First-principles data

- bare ($\bar{1}$11) surface of monoclinic HfO$_2$, N atom (bonded to 3 C, and to Hf of the surface) of intact adsorbed NMe3, coverage 0.76 × 10¹⁴ cm⁻²: r2SCAN+rVV10 length of the N–C bond 1.48 angstrom, interatomic distance of the N-Hf bond (adsorbate to substrate) 2.49 angstrom, vertical position with respect to the top non-H surface atom prior to adsorption 1.2 angstrom